Mo2BaK2O8 in R-3m by HSE06 → V/N 17.6 Å³ per atom
SrBaNa2As2 in P-4m2 by HISS → V/N 33.0 Å³ per atom